Relaxed structures from a DFT study of gaseous GaMe3(py); name: trimethyl(pyridine)gallium

They can include metastable forms and fragments. An ion may have rearranged or come apart. Learned potentials proposed many of the starting structures.

The neutral form of GaMe3(py) (8 C, 1 Ga, 14 H and 1 N atoms, singlet), relaxed in ωB97X-D3(BJ):
24
pbc="F F F"
Ga 1.353 0.659 -0.21
C 2.384 -0.967 -0.721
H 3.44 -0.711 -0.913
H 2.383 -1.736 0.07
H 1.99 -1.431 -1.64
C 1.616 1.368 1.634
H 2.577 1.905 1.706
H 1.639 0.572 2.397
H 0.824 2.082 1.916
C 0.943 1.977 -1.648
H 0.604 1.5 -2.584
H 0.185 2.721 -1.346
H 1.856 2.543 -1.897
C -1.645 0.101 -0.673
C -2.894 -0.491 -0.499
C -3.034 -1.482 0.471
C -1.922 -1.845 1.231
C -0.713 -1.2 0.99
N -0.585 -0.25 0.059
H -1.474 0.883 -1.416
H -3.737 -0.175 -1.117
H -4 -1.967 0.634
H -1.985 -2.616 2.001
H 0.192 -1.442 1.554

The cation of GaMe3(py) (8 C, 1 Ga, 14 H and 1 N atoms, charge +1, doublet), relaxed in ωB97X-D3(BJ):
24
pbc="F F F"
Ga 1.064 0.928 0.085
C 2.126 -0.61 -1.465
H 3.059 -0.045 -1.559
H 2.126 -1.504 -0.834
H 1.401 -0.546 -2.283
C 2.167 0.543 1.643
H 3.133 1.061 1.553
H 2.369 -0.531 1.771
H 1.671 0.913 2.555
C 0.768 2.398 -1.158
H 0.418 2.062 -2.145
H 0.02 3.094 -0.744
H 1.704 2.957 -1.303
C -0.788 -1.091 1.182
C -1.949 -1.837 1.319
C -3.009 -1.597 0.442
C -2.869 -0.616 -0.542
C -1.676 0.089 -0.615
N -0.657 -0.149 0.23
H 0.068 -1.234 1.845
H -2.02 -2.592 2.105
H -3.937 -2.168 0.526
H -3.674 -0.395 -1.245
H -1.516 0.87 -1.361

The anion of GaMe3(py) (8 C, 1 Ga, 14 H and 1 N atoms, charge -1, doublet), relaxed in ωB97X-D3(BJ):
24
pbc="F F F"
Ga 1.198 0.601 -0.169
C 2.438 -0.884 -0.746
H 3.477 -0.523 -0.855
H 2.451 -1.71 -0.012
H 2.128 -1.31 -1.717
C 1.675 1.331 1.652
H 2.677 1.797 1.649
H 1.684 0.535 2.419
H 0.95 2.097 1.979
C 0.956 2.033 -1.568
H 0.633 1.616 -2.539
H 0.214 2.792 -1.263
H 1.913 2.56 -1.74
C -1.715 0.109 -0.671
C -2.939 -0.488 -0.517
C -3.123 -1.549 0.425
C -1.96 -1.922 1.169
C -0.765 -1.283 0.966
N -0.593 -0.256 0.052
H -1.565 0.919 -1.39
H -3.774 -0.134 -1.132
H -4.087 -2.042 0.567
H -2.005 -2.725 1.913
H 0.13 -1.562 1.531

The neutral form of GaMe2(py) (7 C, 1 Ga, 11 H and 1 N atoms, doublet), relaxed in ωB97X-D3(BJ):
20
pbc="F F F"
Ga -1.332 0.228 -0.774
C -2.255 1.897 -0.333
H -2.513 1.925 0.738
H -1.605 2.764 -0.535
H -3.181 2.019 -0.913
C -1.796 -1.2 -2.031
H -2.745 -0.999 -2.548
H -1.887 -2.164 -1.506
H -1.007 -1.317 -2.792
C 0.735 0.872 1.108
C 1.903 0.688 1.793
C 2.704 -0.464 1.575
C 2.23 -1.398 0.617
C 1.059 -1.183 -0.056
N 0.265 -0.047 0.158
H 0.105 1.75 1.265
H 2.206 1.449 2.517
H 3.637 -0.624 2.117
H 2.795 -2.308 0.397
H 0.681 -1.888 -0.798

The cation of GaMe2(py) (7 C, 1 Ga, 11 H and 1 N atoms, charge +1, singlet), relaxed in ωB97X-D3(BJ):
20
pbc="F F F"
Ga -1.449 0.247 -0.84
C -2.229 1.922 -0.27
H -2.443 1.911 0.81
H -1.549 2.764 -0.476
H -3.172 2.105 -0.804
C -1.743 -1.246 -2.034
H -2.679 -1.11 -2.593
H -1.813 -2.192 -1.474
H -0.92 -1.338 -2.761
C 0.707 0.864 1.06
C 1.888 0.696 1.766
C 2.651 -0.451 1.537
C 2.204 -1.393 0.608
C 1.012 -1.156 -0.061
N 0.28 -0.048 0.164
H 0.074 1.742 1.201
H 2.203 1.456 2.484
H 3.588 -0.61 2.078
H 2.771 -2.303 0.4
H 0.618 -1.86 -0.797

The anion of GaMe2(py) (7 C, 1 Ga, 11 H and 1 N atoms, charge -1, singlet), relaxed in ωB97X-D3(BJ):
20
pbc="F F F"
Ga -1.7 -0.419 -0.373
C -2.606 0.781 0.985
H -2.648 0.339 1.994
H -2.069 1.746 1.056
H -3.644 0.989 0.67
C -1.778 0.304 -2.264
H -2.825 0.513 -2.544
H -1.369 -0.396 -3.012
H -1.208 1.25 -2.332
C 0.648 -0.234 1.424
C 1.96 -0.34 1.809
C 2.988 -0.575 0.847
C 2.553 -0.665 -0.509
C 1.224 -0.552 -0.831
N 0.224 -0.349 0.108
H -0.146 -0.054 2.154
H 2.201 -0.235 2.872
H 4.04 -0.664 1.129
H 3.273 -0.82 -1.319
H 0.883 -0.62 -1.867
